Compound, Space group, System, Method, Remark, Result
Zn4Sc3Y, #123, -, AM05, doubtful: it includes the strain energy of another functional's geometry, ΔEf -0.35 eV atom⁻¹
GaAl2PAs2, I-4m2, "+2% uniaxial strain along [001], other dimensions held", GFN1-xTB (tight binding), -, "elastic strain energy 2.502 meV/atom; σ (uniaxial, tension positive) 1.787 GPa"
V2CaO6, #12, -, GAM, -, calculated band gap Eg 2.59 eV
W3Te5O, #8, -, rVV10, -, ΔEf -0.22 eV atom⁻¹